{"formula": "CrIr2Ni", "sg": "I-4m2, #119", "xc": "r2SCAN", "net magnetic moment μ [Bohr magnetons per atom]": 0.0}
{"formula": "Nb3MoN3", "sg": "Immm, #71", "xc": "SevenNet-l3i5 (machine-learned potential)", "remark": "without LO-TO splitting", "highest optical phonon frequency at Γ [cm-1]": 476}
{"formula": "rorisite (CaFCl)", "sg": "P4/nmm, #129", "case": "-2.4% (001) biaxial strain", "xc": "PET-OMAD-S (machine-learned potential)", "lowest ω_opt(Γ) (< 0 if imaginary) [cm-1]": 142.9}
{"formula": "PtPdCuGa", "sg": "P4mm, #99", "xc": "PBEsol", "elastic constant C13 [GPa]": 174.9, "elastic constant C33 [GPa]": 221.8, "elastic constant C44 [GPa]": 85.17, "Poisson's ratio (Voigt–Reuss–Hill average)": 0.358, "polycrystalline longitudinal sound velocity [km/s]": 4.584, "shear sound speed (polycrystalline) [km/s]": 2.157}
{"formula": "Ba2LiIn7", "sg": "P-4m2", "xc": "r2SCAN", "volume [Å3/atom]": 29}
{"formula": "SmCuGe", "sg": "P4/nmm, #129", "xc": "N12", "remark": "not the ground state", "density of states N(E) averaged over approximately EF ± 0.2 eV [states/eV per atom]": 2.256, "DOS spin polarization near EF [%]": 80.40, "maximum atom-resolved spin moment [μ_B]": 5.479}
{"formula": "Co2CuAl", "sg": "P4/mmm, #123", "xc": "EAM (force field)", "Voigt–Reuss–Hill shear modulus [GPa]": 35.55, "VRH-averaged elastic modulus E [GPa]": 93.97, "elastic constant C11 [GPa]": 106.9, "elastic constant C12 [GPa]": 81.57, "elastic constant C13 [GPa]": 73.14, "elastic constant C33 [GPa]": 120.4}
{"formula": "CuC6F5", "sg": "Cmcm, #63", "xc": "HSE06+D3", "D_calc [g/cm³]": 2.515, "mean nearest-neighbour distance [Å]": 1.396, "a-axis length [Å]": 10.24, "b [Å]": 11.09, "lattice parameter c [Å]": 5.364, "average Cu-site bond length (2 nearest neighbors) [Å]": 1.994}
{"formula": "Be3ZnS3Te", "sg": "Pm, #6", "xc": "MACE-MPA-0 (machine-learned potential)", "volume [Å3/atom]": 18}
{"formula": "MgCdS2", "sg": "P-4m2, #115", "xc": "MACE-MPA-0 (machine-learned potential)", "bulk modulus [GPa]": 53}
{"formula": "NbMoPt6", "sg": "P4/mmm", "xc": "MACE-MPA-0 (machine-learned potential)", "lowest ω_opt(Γ) (< 0 if imaginary) [cm-1]": 79.21}
{"formula": "MgAl2P2", "sg": "P63/mmc", "xc": "HSE06", "calculated Eg [eV]": 0.3}